DFT results

- the reaction Mo(CH3C(O)CHC(CH2)O)(acac)* → Mo(acac)* + CH3C(O)CHC(CH2)O* on Mo(321), acac: acetylacetonate: harmonic transition-state theory on rev-vdW-DF2 (remark: this method missed its lab check on barriers; the barrier may be too low, as DFT didn't follow the whole path) log10(k_1/s⁻¹), forward step, T = 200 °C -3.7, log10(k_1/s⁻¹), forward step, T = 300 °C -0.7, log10(k_1/s⁻¹), forward step, T = 400 °C 1.5, log10 of the reverse rate coefficient in s⁻¹ per surface site at 300 °C, for unit coverages of the reacting species -6.3
- the reaction CH3C(C)CH3* → CH3C(C)CH2* + H* on Ru(10-15): harmonic transition-state theory on rev-vdW-DF2 (remark: this method missed its lab check on barriers) log10(k_1/s⁻¹), forward step, T = 200 °C 13.0, log10(k_1/s⁻¹), forward step, T = 300 °C 12.9, log10(k_1/s⁻¹), forward step, T = 400 °C 12.9, log10 of the reverse rate coefficient in s⁻¹ per surface site at 300 °C, for unit coverages of the reacting species 6.5
- reaction CCHC* → CHC* + C* on Rh(111) precovered with 4.0 CO per nm², surface cell area 1.01 nm²: harmonic transition-state theory on optB88-vdW//rev-vdW-DF2 (remark: the same calculation in rev-vdW-DF2 missed its lab check on clean surfaces' barriers) log10(k_1/s⁻¹), forward step, T = 200 °C 0.7, log10(k_1/s⁻¹), forward step, T = 300 °C 3.0, log10(k_1/s⁻¹), forward step, T = 400 °C 4.6, log10 of the reverse rate coefficient in s⁻¹ per surface site at 300 °C, for unit coverages of the reacting species 4.1
- reaction AlCpCl2* → AlCl2* + (Cp)* on Al/Sc-terminated Al3Sc(111): harmonic transition-state theory on r2SCAN+rVV10//rev-vdW-DF2 (remark: the same calculation in rev-vdW-DF2 missed its lab check on barriers; the surface itself rearranges; no saddle, as the path falls straight to the products) log10(k_1/s⁻¹), forward step, T = 200 °C 11.3, log10(k_1/s⁻¹), forward step, T = 300 °C 11.4, log10(k_1/s⁻¹), forward step, T = 400 °C 11.5, log10 of the reverse rate coefficient in s⁻¹ per surface site at 300 °C, for unit coverages of the reacting species 5.5, log10 of the reactive sticking probability at 300 °C 0.0
- reaction Ir(cod)(Cp)* → Ir(cyclo[CCHCHCHCH])(cod)* + H* on Ir(111), cod: 1,5-cyclooctadiene: harmonic transition-state theory on rev-vdW-DF2 (remark: this method missed its lab check on barriers; the barrier may be too low, as DFT didn't follow the whole path) log10(k_1/s⁻¹), forward step, T = 200 °C 12.9, log10(k_1/s⁻¹), forward step, T = 300 °C 12.8, log10(k_1/s⁻¹), forward step, T = 400 °C 12.8, log10 of the reverse rate coefficient in s⁻¹ per surface site at 300 °C, for unit coverages of the reacting species -11.5, log10 of the reactive sticking probability at 300 °C 0.0
- SiBr3Cl_ad → SiBr2Cl_ad + Br_ad on TiSi2(021) (C49 phase, Si termination, axes b > c > a): harmonic transition-state theory on optB88-vdW//rev-vdW-DF2 (remark: the same calculation in rev-vdW-DF2 missed its lab check on barriers; DFT didn't follow the whole path) log10(k_1/s⁻¹), forward step, T = 200 °C 7.8, log10(k_1/s⁻¹), forward step, T = 300 °C 8.7, log10(k_1/s⁻¹), forward step, T = 400 °C 9.3, log10 of the reverse rate coefficient in s⁻¹ per surface site at 300 °C, for unit coverages of the reacting species -2.9, log10 of the reactive sticking probability at 300 °C -3.9
- bond scission of adsorbed Ta(CH3O)5 that gives Ta(CH3O)4* and CH3O* on the Si-terminated (10-12) surface of TaSi2: harmonic transition-state theory on rev-vdW-DF2 (remark: this method missed its lab check on barriers) log10(k_1/s⁻¹), forward step, T = 200 °C 11.7, log10(k_1/s⁻¹), forward step, T = 300 °C 11.7, log10(k_1/s⁻¹), forward step, T = 400 °C 11.7, log10 of the reverse rate coefficient in s⁻¹ per surface site at 300 °C, for unit coverages of the reacting species 2.5, log10 of the reactive sticking probability at 300 °C 0.0
- bond scission of adsorbed SiCl2SiCl3 that gives SiCl3* and SiCl2* on the Si-terminated (110) surface of Mo3Si: harmonic transition-state theory on r2SCAN+rVV10//rev-vdW-DF2 (remark: the same calculation in rev-vdW-DF2 missed its lab check on barriers) log10(k_1/s⁻¹), forward step, T = 200 °C 8.1, log10(k_1/s⁻¹), forward step, T = 300 °C 8.9, log10(k_1/s⁻¹), forward step, T = 400 °C 9.5, log10 of the reverse rate coefficient in s⁻¹ per surface site at 300 °C, for unit coverages of the reacting species 3.7
- reaction MoCl4* + SiCl3* → MoCl3* + SiCl4* on Si-terminated hexagonal MoSi2(10-11): harmonic transition-state theory on r2SCAN+rVV10//rev-vdW-DF2 (remark: the same calculation in rev-vdW-DF2 missed its lab check on barriers; the surface itself rearranges; only an estimate, as no saddle converged; further bonds break past the saddle) log10(k_f/s⁻¹) at 200 °C, per site at unit coverages 7.6, log10(k_f/s⁻¹) at 300 °C, per site at unit coverages 8.4, log10(k_f/s⁻¹) at 400 °C, per site at unit coverages 9.0, log10 of the reverse rate coefficient in s⁻¹ per surface site at 300 °C, for unit coverages of the reacting species 6.5